DFT results

Task: estimate the transition-state theory on PBEsol with r2SCAN+rVV10's prefactor result for a single Cu adatom at a close-packed step on Cu(100) with 50% Ge in the edge row, at every other site (remark: the same calculation in r2SCAN+rVV10 missed its lab check on barriers; the added element's arrangement is assumed).
Answer: Γ_edge per path for hops along the step foot at 25 °C 1.2e+06 s⁻¹

Task: estimate the transition-state theory on RPBE with PBEsol's prefactor result for a single Mn adatom at a B step (with a triangular microfacet) of Pd(111) (remark: the same calculation in r2SCAN+rVV10 missed its lab check on barriers; the slab's magnetism may be an artefact).
Answer: Γ_edge per path for hops along the step foot at 25 °C 6.5e+07 s⁻¹, Γ_edge per path for hops along the step foot at 100 °C 5.4e+08 s⁻¹, Γ_edge per path for hops along the step foot at 250 °C 5.9e+09 s⁻¹ and Γ_edge per path for hops along the step foot at 400 °C 2.2e+10 s⁻¹

Q: What does transition-state theory on r2SCAN+rVV10 with PBEsol's prefactor give for an adsorbed Ir monomer at a type-B step (triangular microfacet) on Hf(0001) (remark: this method missed its lab check on barriers; the adatom is metastable, as it's lower once it enters or rearranges the surface; the slab's magnetism may be an artefact)?
A: The Γ_edge per path for hops along the step foot at 25 °C is 4.3e+07 s⁻¹, the Γ_edge per path for hops along the step foot at 100 °C is 3.6e+08 s⁻¹, the Γ_edge per path for hops along the step foot at 250 °C is 4.2e+09 s⁻¹ and the Γ_edge per path for hops along the step foot at 400 °C is 1.6e+10 s⁻¹.

Task: estimate the transition-state theory on r2SCAN+rVV10 with PBEsol's prefactor result for an adsorbed In monomer at a type-B step (triangular microfacet) on Ru(0001) (remark: this method missed its lab check on barriers; the slab's magnetism may be an artefact).
Answer: Γ_edge per path for hops along the step foot at 25 °C 1e+07 s⁻¹, Γ_edge per path for hops along the step foot at 100 °C 1.2e+08 s⁻¹, Γ_edge per path for hops along the step foot at 250 °C 1.8e+09 s⁻¹ and Γ_edge per path for hops along the step foot at 400 °C 8.3e+09 s⁻¹

Task: estimate the transition-state theory on PBEsol with r2SCAN+rVV10's prefactor result for one adsorbed Al atom at a B-type step (triangular microfacet) of Al(111) with an alternating Al–Ge step edge (remark: the same calculation in r2SCAN+rVV10 missed its lab check on barriers; the adatom is metastable, as it's lower once it enters or rearranges the surface; the added element's arrangement is assumed).
Answer: Γ_edge per path for hops along the step foot at 25 °C 3.2e+07 s⁻¹, Γ_edge per path for hops along the step foot at 100 °C 3.2e+08 s⁻¹, Γ_edge per path for hops along the step foot at 250 °C 4.5e+09 s⁻¹ and Γ_edge per path for hops along the step foot at 400 °C 1.9e+10 s⁻¹

Task: estimate the transition-state theory on RPBE with r2SCAN+rVV10's prefactor result for a single Al adatom at a B step (with a triangular microfacet) of Ag(111) (remark: the same calculation in r2SCAN+rVV10 missed its lab check on barriers; the adatom is metastable, as it's lower once it enters or rearranges the surface).
Answer: Γ_edge per path for hops along the step foot at 25 °C 6.2e+08 s⁻¹, Γ_edge per path for hops along the step foot at 100 °C 3.5e+09 s⁻¹, Γ_edge per path for hops along the step foot at 250 °C 2.5e+10 s⁻¹ and Γ_edge per path for hops along the step foot at 400 °C 7.4e+10 s⁻¹

Q: What does transition-state theory on RPBE give for the Hf monomer at an A step (square microfacet) on Ni(111) (remark: the same calculation in r2SCAN+rVV10 missed its lab check on barriers)?
A: The Γ_edge per path for hops along the step foot at 25 °C is 1.1e+08 s⁻¹, the Γ_edge per path for hops along the step foot at 100 °C is 7.7e+08 s⁻¹, the Γ_edge per path for hops along the step foot at 250 °C is 7.2e+09 s⁻¹ and the Γ_edge per path for hops along the step foot at 400 °C is 2.5e+10 s⁻¹.